At the r2SCAN level, In4AlN2As3 [No. 160] (remark: without LO-TO splitting) shows an ω_max(Γ) of 694 cm-1.